{"compound": "orthorhombic CuCr₂N", "space_group": "Pmmn", "method": "PET-OMat-S (machine-learned potential)", "enthalpy of formation [eV per atom]": -0.13}
{"compound": "cubic InFeRuTa", "space_group": "F4̄3m", "method": "PBEsol", "enthalpy of formation [eV per atom]": -0.17}